DFT results

ClF3 on an otherwise clean Co(0001) surface, coverage 1.19 per nm², reacted: split into Cl (on Co) and 3 × F (on Co), 3 Cl-F bonds opened | r2SCAN+rVV10 | length of the shortest adsorbate-to-surface Cl-Co bond: 2.28 angstrom | length of the shortest adsorbate-to-surface F-Co bond: 1.97 angstrom